1. the gas-phase reaction Si(CH3)3(OCH(CH2N(CH3)2)(CH3)) → CH3CHCHN(CH3)CH3 + Si(CH3)3(OH): r2SCAN+rVV10//PBE0-D3(BJ) (remark: the same calculation in ωB97M-V missed its lab check on main-group barriers) activation enthalpy at 298 K (one step) 239.0 kJ/mol
2. CH2C(a) → CHC(a) + H(a) on the Ir(211) facet: RPBE//rev-vdW-DF2 (remark: not checked against measurements) reaction energy (each species adsorbed separately) -0.38 eV
3. cubic Ta (tantalum metal) (space group Im-3m, no. 229), uniaxial tension along [100] superimposed on a constant hydrostatic tensile stress of 2 GPa, other stress components relaxed, stress and strain relative to the hydrostatic state: DFT-r2SCAN (remark: not checked against measurements) ideal tensile strength (first peak of the true stress) 13.3 GPa, engineering tensile strain at the peak stress 16.4 %
4. t-phase Hf0.5Zr0.5O2 (space group P42/nmc) with 12.5 cation% Ga and 12.5 cation% Ta, no applied stress, one SQS realization with cell contents Hf12Zr12Ga4Ta4O64: r2SCAN+rVV10 (remark: the tetragonal cell is distorted, and is tetragonal only on average; the cell is held, and may deform if free) mean Born effective charge of Ga 3.46 e, mean Born effective charge of Hf 5.27 e, mean Born effective charge of Zr 5.34 e, mean Born effective charge of Ta 6.25 e, mean Born effective charge of O -2.60 e
5. isolated system of one neutral rhenium atom and one neutral platinum atom, b = 0 trajectory on the lowest electronic state found, as a function of relative translational energy: scalar-relativistic PBE0 (remark: not checked against measurements; lacks spin-orbit coupling, which matters here) distance of closest approach (at 1 eV) 1.856 Å, distance of closest approach (at 3 eV) 1.792 Å, distance of closest approach (at 10 eV) 1.649 Å, distance of closest approach (at 30 eV) 1.461 Å, distance of closest approach (at 100 eV) 1.225 Å, distance of closest approach (at 300 eV) 1.002 Å
6. gas-phase dissociation P(OEt)⁺ → P⁺ + OEt: ωB97M-V//ωB97X-D3(BJ) (remark: not checked against measurements; a structure keeps a stray imaginary mode) dissociation energy at 0 K 5.96 eV
7. gas-phase reaction Ge(NH2)(NMe2)3 → Ge(NH2)(NMe2)2 + NMe2: PBE0-D3(BJ) Ge-N distance to the leaving ligand in the reactant 1.829 Å, total Wiberg-Mayer bond order to the leaving ligand 0.82, relaxed force constant of the bond that breaks 316 N/m, Bader charge on the leaving ligand in the reactant -0.55 e, electronic dissociation energy to unrelaxed fragments 326 kJ/mol
8. wurtzite Al0.83Sc0.17N with In on 12.5% of the cation sites, stress-free, one quasi-random Al34Sc8In6N48 cell, uniform polarization reversal through the layered hexagonal structure: DFT-PBEsol (remark: not checked against measurements) switching barrier 160.9 meV per formula unit, energy of the reversed state relative to the start, with the dopants left in place 2.6 meV per formula unit, spontaneous polarization (half the charge switched along c) 121.0 μC/cm²
9. Si (silicon), substitutional Ni dopant, charge +1, spin 1/2, about C3v symmetry, nucleus: Si with 4 Si at 2.35 to 2.37 Å, 3.92 Å from the atom with the most spin, mean of 3 alike: PBEsol on HSE06 geometries (remark: sensitive to the k-mesh; the isotropic part lacks core polarization) isotropic ²⁹Si hyperfine coupling a -17.2 MHz, axial ²⁹Si hyperfine coupling b (A∥ = a + 2b) -4.52 MHz
10. Se_Sn in free-standing puckered monolayer SnSe: r2SCAN+rVV10 (remark: the same atoms are lower as another defect; not checked against measurements) formation energy when neutral (from solid Se and α-Sn) 1.68 eV, formation energy when neutral (Sn-rich) 2.33 eV, formation energy when neutral (Se-rich) 1.02 eV
11. amorphous-phase Si4O5N2, reaction Si-O + NH3 → Si-NH2 + H-O of one molecule with one Si-O bond, typical-bond average, N = 3: r2SCAN on r2SCAN+rVV10 geometries (remark: the same calculation in r2SCAN+rVV10 missed its lab check on reaction energies; a learned potential made the glass; at some sites the attacked bond doesn't fully break) reaction energy (from the free gas and the empty glass, negative if favourable) 1.83 eV
12. Al(EtCp) adsorbed on Al/Ir-terminated IrAl(110): optB88-vdW//rev-vdW-DF2 (remark: the same calculation in rev-vdW-DF2 missed its lab check) adsorption energy (negative if bound) -3.52 eV, formation energy (against Al(s), CH4(g) and H2(g)) 4.20 eV